SCAN+rVV10 gives Ag3SbTe4 (C2/m) a density of states within about 0.4 eV of the Fermi level of 0.423 states/eV per atom.

N12 gives the (100) surface of Au₃Cu₄Rh (C2/m) (d_slab = 4.0 Å) a work function of 4.7 eV.